DFT results

| Compound | Symmetry | System | Functional | Remark | Result |
|---|---|---|---|---|---|
| cubic Al<sub>3</sub>Lu | Pm-3m | N<sub>i</sub>-v<sub>Al</sub> complex | r2SCAN | not checked against measurements | ΔE<sub>f</sub> relative to the most stable N site (Al-rich limit set by E<sub>f</sub> = 0 for a native defect) 1.36 eV; ΔE<sub>f</sub> relative to the most stable N site (Lu-rich limit set by E<sub>f</sub> = 0 for a native defect) 0.00 eV; ΔE<sub>f</sub> relative to the most stable N site (midpoint chemical potentials) 0.49 eV |
| GeSe<sub>2</sub> (amorphous) | - | reaction Ge-Se + HBr → Ge-Br + H-Se of one molecule with one Ge-Se bond, for cleavage of one 2.39 Å bond selected for a low transition-state energy, where the attacked Ge has 4 Se neighbors and the departing Se has 2 Ge neighbors, with an Ge–Se–Ge angle of 103° | r2SCAN+rVV10 | not checked against measurements; a learned potential made the glass; counted from a lower form of the glass | energy of the pre-reaction complex relative to the gas-phase molecule and the bare glass -0.33 eV |
| Br loss from MoBr<sub>3</sub>* to give MoBr<sub>2</sub>* and Br* on the Si-terminated (10-11) facet of hexagonal-phase MoSi<sub>2</sub> | - | - | rev-vdW-DF2 | this method missed its lab check; the surface itself rearranges | activation energy from the adsorbed reactant 0.39 eV |
| monoclinic HfO<sub>2</sub> | - | F<sub>O</sub>-Nb<sub>Hf</sub> complex, energetically preferred configuration in each charge state | r2SCAN | the pair may not be bound; not checked against measurements | relaxation volume (charge state +2, electron reservoir at the VBM) -3.5 Å3; relaxation volume at charge +2, Fermi level at the bottom of the conduction band -1.8 Å3; strain derivative of the defect formation energy, dE_f/dε, for biaxial tension in the (001) plane, q = +2, E<sub>F</sub> at the VBM 99 meV/%; dE_f/dε (uniaxial stress ∥ [100], tensile ε > 0, q = +2, E<sub>F</sub> = E<sub>VBM</sub>) 94 meV/% |
| non-crystalline In–Ga–Zn oxide with [In]:[Ga]:[Zn] = 1:1:4 | - | O atom (bonded to 2 In and 2 Zn; 3.26 Å from the defect) at an O vacancy holding one H (charge -1; as H on metal; the missing O was bonded to 1 In and 3 Zn; nearest metals Zn at 1.7 Å, Zn at 1.9 Å, Zn at 2.0 Å, In at 2.4 Å and Zn at 3.6 Å) | r2SCAN | such values missed their lab check; a learned potential made the glass; it may ionize in a larger cell; metals trap two of the electrons, and in HSE06 such forms are almost never as stable as charge +1; includes a lasting rearrangement of the glass | oxygen-17 quadrupolar coupling C_Q -1.91 MHz; η<sub>Q</sub> 0.50 |
| zinc-blende Si<sub>0.5</sub>Ge<sub>0.5</sub> | - | Fe<sub>Si</sub>, ordered alloy, lowest-energy configuration for each charge state | DD-r2SCAN | not checked against measurements | (-/2-) defect level above the top of the valence band 1.02 eV; shift per unit pressure of the (-1/-2) defect level measured from the valence band edge, E<sub>T</sub> − E<sub>V</sub> 4 meV/GPa; ∂(E<sub>CBM</sub> − ε(-1/-2))/∂P -20 meV/GPa |
| monoclinic InGaZnO<sub>4</sub> | P2/m | Mg<sub>Zn</sub>-Zn<sub>Ga</sub> complex, cation-ordered structure, total magnetic moment 1 μB for q = 0 and 0 μB for q = -1 | HSE06 | - | acceptor ionization energy (0/-) 0.64 eV; (0/-) defect level below the bottom of the conduction band 2.38 eV |
| cubic Mo<sub>3</sub>Al | Pm-3n | Ca<sub>Mo</sub>, chemical potentials bounded by the elemental phases or spontaneous vacancy formation, competing compounds not considered | PBEsol on r2SCAN geometries | not checked against measurements | solution energy of Ca under Mo-rich conditions, relative to bulk Ca 3.23 eV; solution energy of Ca under Al-rich conditions, relative to bulk Ca 2.91 eV |
| amorphous indium-zinc oxide (5:1 In:Zn) | - | In atom (bonded to 4 O; 3.92 Å from the defect) at an O vacancy holding one H (charge +1; as H on metal; the missing O was bonded to 4 In; nearest metals In at 2.0 Å, In at 2.3 Å, In at 2.5 Å, In at 2.9 Å and Zn at 3.4 Å) | r2SCAN | not checked against measurements; a learned potential made the glass; without the cell's charged background, about 0.2 eV higher per unit of positive charge; with the core hole its sign may differ | ΔE<sub>B</sub>(In 1s, initial state) with respect to the pristine-film In average 0.25 eV; ΔE<sub>B</sub>(In 1s, initial state) with respect to the same site in the defect-free cell 0.00 eV |
| surface reaction Ir(CH<sub>2</sub>CHCH)* ⟶ Ir* + CH<sub>2</sub>CHCH* over mixed Al–Ir-terminated IrAl (110) bearing 5.9 Al(CH<sub>3</sub>) per nm² of precoverage | - | periodic surface cell of 1.02 square nanometres | harmonic transition-state theory on r2SCAN+rVV10//rev-vdW-DF2 | the same calculation in rev-vdW-DF2 missed its lab check on clean surfaces' barriers; the saddle is mainly another motion than the bond's breaking | log10 of the reverse reaction rate per site in s⁻¹ at unit coverages and 300 °C 4.1 |
| hydroxylated (0001) face of La<sub>2</sub>O<sub>3</sub> in the hexagonal phase with an areal density of 10.0 OH per nm² | - | band of the O-H stretch of weakly hydrogen-bonded OH bonded to two La (one mode per cell) at the reacting site before the step O-H* + MoO2Cl2 → O-MoO2Cl* + HCl, slab model with a cell area of 1.2 nm² | r2SCAN+rVV10 | one of several forms of this termination | mean bond length ⟨r⟩ of the stretching bonds 0.962 Å; longitudinal interatomic force constant (Cartesian IFC) of the bond 49.5 eV/Å²; length of the H···O hydrogen bond 2.55 Å |
| cubic HfN | Fm-3m | free-standing 0.68 nm thick (100) film, 3-layer slab at 300 K, current in the [011] direction, from site projections within atomic spheres | r2SCAN | - | layer-resolved ballistic conductance fraction (layer 1 from the top, mixed Hf–N plane) 28.5 %; layer-resolved ballistic conductance fraction (layer 2 from the top, mixed Hf–N plane) 43.1 % |
| β-Si3N4(0001) with 6.0 NH2 and 6.0 NH per nm² | - | etch step (*N)SiF3 + Cl2(g) → *NCl + SiClF3(g) (Cl2 breaking the last Si-N back bond; once the site has reacted with 2 HF; the site also has a dative bond), 1.50 nm² cell | HSE06-D3(BJ)//r2SCAN+rVV10 with a ωB97M-V cluster correction | r2SCAN+rVV10 missed its lab check on barriers; a higher saddle may lie on the way; a lower path may exist; other bonds change too; the by-product is still bonded; the reference surface relaxed to a lower form | energy barrier for the back reaction from the adsorbed product complex 1.88 eV |
| the reaction Al(CH3)2Cl* → Al(CH3)2* + Cl* on Al/Ni-terminated NiAl(110) precovered with 7.5 CH3 per nm² | - | 0.94 nm² cell | rev-vdW-DF2 | this method puts whole depositions too far uphill; an adsorbed state may be short-lived; the layer rearranges into a higher form than its reference, and a lower one may exist; the layer has a lower arrangement that the search missed | ΔE<sub>rxn</sub> (species adsorbed separately) 0.00 eV |
| the aqueous cleavage of the Si-Si bond of Si(OH)3-Si(SiH3)3 (a cluster model of silicon) by F⁻ | - | 3 further explicit waters, etchant at 1 mol/L, associative path | r2SCAN-D4/SMD//B3LYP-D4 | this method missed its lab check | effective activation Gibbs energy at 25 °C (maximum rise above the lowest preceding minimum, reactants included) 38.6 kJ mol⁻¹; log₁₀(k<sub>TST</sub>/s⁻¹) per bond (25 °C, [etchant] = 1 M) 6.0 |
| non-crystalline In–Ga–Zn oxide with [In]:[Ga]:[Zn] = 2:1:2 | - | In atom (bonded to 6 O at 2.14 to 2.29 Å), defect-free, melt-quenched sample 7 | r2SCAN | such values missed their lab check, which had only other elements; a learned potential made the glass | quadrupole coupling constant C_Q of ¹¹⁵In 96 MHz; η<sub>Q</sub> 0.44 |